DFT results

| Formula | Method | Remark | Schottky barrier to the conduction band [eV] | Schottky barrier to the valence band [eV] |
|---|---|---|---|---|
| hexagonal TaB2(10-11)/cubic CsAu(110) contact | r²SCAN+rVV10 with HSE06 band edges | this method failed a lab check: a barrier's change between two metals on one substrate | 0.13 | 0.94 |